[HSE06] YIrGa (Pnma), (001) surface, 15.4 Å film (remark: doubtful: it includes the strain energy of another functional's geometry): surface energy = 1.6 J/m2
[HSE06] FrScSe2 (P63/mmc), (11-20) face, 6.0 Å film: surface energy = 0.4 J/m2
[r2SCAN] Y2Sc2CSb2 (I4/mmm), (100) face, 4.4 Å film: surface energy = 1.2 J/m2
[r2SCAN] Rb3Na2AuSb2 (R-3m), (10-10) face, 8.3 Å film: surface energy = 0.5 J/m2